Computed values

Q: What does r²SCAN with semicore states give for a Ga atom (bonded to 4 O at 1.83 to 1.89 Å) (the lower in coupling of 2 such) in amorphous oxide with a metal composition of In:Ga:Zn = 3:1:1 (quenched sample no. 1, free of defects) (remark: such values missed their lab check; a learned potential made the glass)?
A: The gallium-71 quadrupolar coupling C_Q is 16.4 MHz.

Task: estimate the LAK on r²SCAN geometries result for a Zn atom (bonded to 4 O at 1.91 to 2.01 Å) in amorphous oxide with a metal composition of In:Ga:Zn = 1:1:4 (quenched sample no. 2, free of defects) (remark: such values missed their lab check; a learned potential made the glass).
Answer: C_Q(⁶⁷Zn) 16.5 MHz

Q: What does DFT-LDA give for polar orthorhombic (Pca21) Hf0.5Zr0.5O2 with Sc on 6.25% of the cation sites and compensating vacancies on 1.56% of the O sites ((111) film at 0% biaxial strain, one quasi-random Hf15Zr15Sc2O63 cell, lowest unconstrained path found for polarization reversal in 32 formula units) (remark: not checked against measurements; its saddle is one of uniform reversal)?
A: The polarisation switching barrier is 38.7 meV per formula unit.

Q: What does r²SCAN+rVV10 give for the reaction Si-N + HCl → Si-Cl + H-N of one molecule with one Si-N bond in non-crystalline SiCN hydrogenated to 39 at.% H (cell formula Si36N22C28H54) (at one 1.77 Å bond picked as typical, with the attacked Si bonded to 3 N and 1 C, and the leaving N to 3 Si at angles of 118° and 122° to the bond, before the molecule comes) (remark: the glass is a bond-switching model)?
A: The attacked-Si Bader charge is 3.03 e and the leaving N Bader charge is -2.31 e.

Task: estimate the r²SCAN+rVV10 result for Ti 4-atom cluster on the bare (001) face of tetragonal W2N (β-Mo2N-type) (before reaction with the surface) (remark: this method missed its lab check; rests on an intact structure that is metastable against reacting with the surface; the slab's magnetism may be an artefact; the surface is metastable, as it has a lower form).
Answer: energy of the heaped or upright form less the flat-lying form 2.99 eV

Q: What does a collision-limit estimate on ωB97M(2)//PBE0-D3(BJ) give for the gas-phase reaction Al(CH2tBu)Cl2 → AlCl2 + CH2tBu (remark: not checked against measurements)?
A: The log10 of the upper limit to the high-pressure-limit rate constant (s⁻¹) at 200 °C is -17.8, the log10 of the upper limit to the high-pressure-limit rate constant (s⁻¹) at 300 °C is -11.2 and the log10 of the upper limit to the high-pressure-limit rate constant (s⁻¹) at 400 °C is -6.5.

Task: estimate the HSE06 on r²SCAN+rVV10 geometries result for antipolar orthorhombic (Pbca) ZrO2 with Y on 6.25% of the cation sites and Ta on 6.25% of the cation sites (clamped to the polar phase's (001) plane at -2% biaxial strain, in its own lowest orientation, one quasi-random Zr28Y2Ta2O64 cell) (remark: not checked against measurements).
Answer: top of the occupied states relative to that of the polar orthorhombic Pca2_1 film, anion-aligned -0.14 eV and conduction band minimum relative to that of the polar Pca21 film (aligned at the anions) -0.22 eV

Q: What does PBEsol with a finer k-mesh on r²SCAN+rVV10 geometries give for the short-circuited NiAl(001)/wz-AlN(0001)/NiAl(001) heterostructure with each electrode terminated by its Ni plane (thickness = 8 cation planes, misfit strain applied to the CsCl-type NiAl electrodes, abrupt interfaces and a single domain assumed) (remark: the same calculation in HSE06 missed its lab check; the electrode is strained by up to 6.0%)?
A: The electron barrier height for polarization directed away from the interface is 2.90 eV, the electron Schottky barrier height with polarization pointing toward the interface is 2.33 eV, the Φp (P pointing away from the interface) is 1.31 eV and the hole Schottky barrier height with polarization pointing toward the interface is 1.88 eV.

Q: What does PBEsol ΔSCF on r²SCAN geometries give for C in an interstitial position in β-Ga2O3 [C2/m, no. 12] (charge +2, atom: O with 1 C at 1.31 Å and 1 Ga at 1.99 Å, 1.3 Å from the defect) (remark: such values missed their lab check)?
A: The O 1s core-level shift relative to the same site in the perfect crystal is 3.01 eV and the O 1s core-level shift with respect to the site-averaged pristine bulk value is 2.79 eV.

Task: estimate the rev-vdW-DF2 on r²SCAN+rVV10 geometries result for one HF molecule in organosilicate glass (SiCOH) with one methyl group to each Si (modelled as Si22C22O33H66) (at one cell's lowest site, centred 2.32 Å from the nearest atom of the undisturbed glass, closest contacts H to O 1.62 Å and F to H 2.47 Å) (remark: not checked against measurements; the glass is a bond-switching model).
Answer: insertion energy (from the gas phase, negative when bound) -0.53 eV

Task: estimate the HISS result for oxygen vacancy near the HfO2/GaN(0001) interface (2.5 Å inside the a-HfO2 layer, measured from interface 1 with the Ga-face (0001) of GaN, site bonded to 3 Hf atoms) (remark: one site in one model; one charge is only metastable; a lower structure may be missing; the same calculation in HSE06 missed its lab check).
Answer: trap energy ET − EV for the +2/+1 transition, with respect to the GaN valence band 4.12 eV

Q: What does r²SCAN+rVV10 give for a surface Si atom (bonded to H and 3 O; 1.4 Å below the adsorbate-free surface's top heavy atom) beside reacted Si2H6 (split into H5Si2 (on O) and H (on Si)) on dried non-crystalline SiO2 with strained, surface-exposed Si and free OH at an areal density of 1.4 nm⁻² (adsorbate coverage of 0.69 per nm²) (remark: one small patch, and a learned potential made the glass; the surface is metastable, as it has a lower form; other products may be lower)?
A: The r(Si-H) is 1.47 Å, the smallest bonded Si–O distance is 1.62 Å and the longest Si–O bond length is 1.64 Å.

Task: estimate the ωB97X-D3(BJ) result for gaseous BOCl⁻ (doublet, anion of: chlorooxoboron).
Answer: stockholder (Hirshfeld) charge on B -0.11 e, stockholder (Hirshfeld) charge on O -0.53 e, stockholder (Hirshfeld) charge on Cl -0.36 e, Hirshfeld Nα − Nβ for the B atom 0.68, Hirshfeld Nα − Nβ for the O atom 0.11 and Hirshfeld Nα − Nβ for the Cl atom 0.21

Q: What does HSE06 hybrid DFT give for an O vacancy holding two H in amorphous Ga-Zn oxide (Ga:Zn = 2:1) (remark: a learned potential made the glass; not checked against measurements; the RPA puts such levels lower in energy)?
A: The std. dev. of the charge-state transition level ε(+2/0) over sites is 0.24 eV and the transition energy E(+2/0), standard deviation over sites, after any downhill jump in each charge state is 0.32 eV.

Task: estimate the DFT (PBEsol) result for La4Si4I3 [C2/m, no. 12] (r2SCAN-relaxed structure, b < c < a) (remark: without dispersion, so weakly bound layers or chains may lie too far apart).
Answer: ρλ product (constant mean free path, from the direction-averaged conductivity) 72.2 ×10⁻¹⁶ Ω m²

Q: What does r2SCAN meta-GGA give for a Si dangling bond (backed by two N and one O) with added F near the interface of Si4O5N2 on Si(001) (at a depth of 1.9 Å in amorphous Si4O5N2 from interface 1) (remark: one site in one model; shallow levels aren't counted; a lower structure may be missing)?
A: The stable charge q for EV ≤ EF ≤ EC of Si is 0.00 e.

Task: estimate the HISS result for Rh in an interstitial position in m-HfO2 (N↑ − N↓ equivalent to 1 μB at q = +4 and 0 μB at q = +3) (remark: an unsure charge correction; such values missed their lab check).
Answer: Franck–Condon relaxation energy in charge state +4 after a vertical transition from charge state +3 0.87 eV, SHR in charge state +4, from the geometry of charge state +3 18, effective phonon energy ħΩ in charge state +4, along the +4/+3 configuration coordinate 40 meV, Franck–Condon relaxation energy in charge state +3 after a vertical transition from charge state +4 0.90 eV, SHR in charge state +3, from the geometry of charge state +4 19 and effective phonon energy ħΩ in charge state +3, along the +4/+3 configuration coordinate 39 meV

Task: estimate the ωB97M(2)//PBE0-D3(BJ) result for the gas-phase reaction Si3H8 + HF → SiH(SiH3)2F + H2 (remark: not checked against measurements; the barrier from the reactants' complex may be much higher).
Answer: single-step enthalpy of the transition state relative to separated reactants at 298 K 135.8 kJ/mol

Task: estimate the ωB97X-D3(BJ) result for the gas-phase oxidative addition TaHCp2 + H2 → TaH3Cp2.
Answer: molar reaction entropy ΔrS at T = 298 K and p = 1 bar -142.2 J/(mol K) and ΔZPE of reaction 22.0 kJ/mol

Q: What does ωB97M-V//PBE0-D3(BJ) give for the gas-phase reaction TiCl4 + H2S → TiCl3(SH) + HCl (remark: not checked against measurements; the barrier from the reactants' complex may be much higher)?
A: The single-step enthalpy of the transition state relative to separated reactants at 298 K is 91.8 kJ/mol, the one-step free-energy barrier at T = 298 K and p = 1 bar, measured from the isolated reactants is 131 kJ/mol, the one-step free-energy barrier at T = 500 K and p = 1 bar, measured from the isolated reactants is 159 kJ/mol and the one-step free-energy barrier at T = 700 K and p = 1 bar, measured from the isolated reactants is 186 kJ/mol.

Q: What does r²SCAN+rVV10 on rev-vdW-DF2 geometries give for an ordered monolayer of the thiol C4H10S (R-SH → RS* + H*, R = butyl, H* on a surface anion) on bare anatase TiO2(101) (5.17 molecules per nm², 2 per cell) (remark: this kind of calculation missed its lab check; such changes were mostly too negative; protons moved, so the layer isn't quite the equation's product)?
A: The ΔWF upon coating (vacuum-level offset, band bending not included) is -1.35 eV.

Task: estimate the transition-state theory on rev-vdW-DF2//r²SCAN+rVV10 (no better than guessing on published processes) result for the initial uptake of (2,4-dimethylpentadienyl)(ethylcyclopentadienyl)ruthenium after the inhibitor butanal (100 Pa; a full layer wherever it stays) on bare Ru(0001) versus amorphous SiO2 with 4.1 OH per nm² (precursor at 10 Pa) (remark: this method missed its lab check on sticking probabilities; first steps on ideal surfaces, not a film's selectivity; one patch of a glass that a learned potential made; the limits are for a further step that takes 1 s or no time; the slab has a lower form; this approach missed its lab check on selectivity; uptake on Ru(0001) may be too high; uptake on SiO2 is rough).
Answer: lower limit of log10 of the uptake-rate ratio Ru(0001)/SiO2 at 150 °C -13.1 and upper limit of log10(R_Ru(0001)/R_SiO2) for uptake at 150 °C -3.7

Q: What does LAK on r²SCAN geometries give for an O atom (bonded to 1 In and 2 Ga; 3.28 Å from the defect) at an O vacancy (charge +2; the missing O was bonded to 2 In and 1 Ga; nearest metals In at 2.1 Å, In at 2.7 Å, Ga at 3.0 Å, Ga at 3.1 Å and Ga at 3.2 Å) in amorphous In-Ga oxide (In:Ga = 1:1) (remark: such values missed their lab check; a learned potential made the glass; includes a lasting rearrangement of the glass)?
A: The ¹⁷O quadrupole coupling C_Q (eQV_zz/h) is 5.81 MHz.

Q: What does r²SCAN+rVV10//rev-vdW-DF2 give for cyclo-C(CHCH)CCHCHCHCH adsorbed on Mo(321) (remark: the same calculation in rev-vdW-DF2 missed its lab check)?
A: The formation energy w.r.t. CH4(g) + H2(g) is 6.96 eV.

Task: estimate the r2SCAN meta-GGA result for an In atom (bonded to 5 O at 2.05 to 2.27 Å) in amorphous oxide with a metal composition of In:Ga:Zn = 2:1:2 (quenched sample no. 4, free of defects) (remark: such values missed their lab check, which had only other elements; a learned potential made the glass).
Answer: nuclear quadrupole interaction constant C_Q(¹¹⁵In) 251 MHz and EFG asymmetry parameter η 0.85

Task: estimate the HSE06 hybrid DFT result for an out-of-plane pair of neighboring N_S substitutions in unsupported monolayer 2H-WS2.
Answer: stable charge state at midgap Fermi level 0.00 e, highest accessible stable charge state q 0.00 e and lowest thermodynamically stable charge state -2 e

Q: What does rev-vdW-DF2 give for a single germanium solute atom on a substitutional site 2.2 Å below the (110) surface of tantalum?
A: The Δz of Ge from the topmost clean-surface atoms (positive outward) is -2.46 Å, the shift of Ge from its lattice site is 0.21 Å, the Ge–Ta NN distance is 2.76 Å, the Bader charge of the germanium atom is -0.87 e and the largest shift in a host atom's position is 0.13 Å.

Task: estimate the detailed balance with unit sticking on optB88-vdW//rev-vdW-DF2 result for CH3NCCH2/RuAl(100) (Al-terminated) (remark: the same calculation in rev-vdW-DF2 missed its lab check on binding energies).
Answer: log₁₀ of the desorption rate coefficient in s⁻¹ at 200 °C -7.9, log₁₀ of the desorption rate coefficient in s⁻¹ at 300 °C -3.3 and log₁₀ of the desorption rate coefficient in s⁻¹ at 400 °C 0.0

Task: estimate the r²SCAN+rVV10 result for zb-Al0.75Sc0.25N:B with B on 4.17% of cation sites (unstressed, disorder represented by a single Al34Sc12B2N48 quasirandom cell).
Answer: CN_eff(N) 3.7 and mean bond length at N sites 1.908 Å

Task: estimate the ωB97M-V//ωB97X-D3(BJ) result for gaseous RuH3 (name: ruthenium trihydride) (remark: not checked against measurements).
Answer: vertical ionization energy 8.92 eV, adiabatic ionization energy (AIE) including structural rearrangement of the cation 7.67 eV and vertical electron affinity (VEA) 0.91 eV

Q: What does r2SCAN meta-GGA give for an O atom (bonded to 2 In and 2 Zn; 3.34 Å from the defect) at interstitial H (charge -1; as a hydroxyl; nearest metals Zn at 2.5 Å, In at 2.6 Å, In at 2.7 Å, In at 3.4 Å and In at 3.6 Å) in amorphous oxide with a metal composition of In:Ga:Zn = 10:1:1 (remark: such values missed their lab check; a learned potential made the glass; it may ionize in a larger cell; metals trap two of the electrons, and in HSE06 such forms are almost never as stable as charge +1; includes a lasting rearrangement of the glass)?
A: The ¹⁷O quadrupole coupling C_Q (eQV_zz/h) is 2.08 MHz and the EFG asymmetry parameter η is 0.09.

Task: estimate the ωB97M-V//ωB97X-D3(BJ) result for the dissociation of CrO2(OH) into CrO(OH) and O in the gas phase (remark: not checked against measurements; unsure, as CCSD(T) disagrees; the double hybrid and the other functionals disagree).
Answer: BDE at 0 K 4.37 eV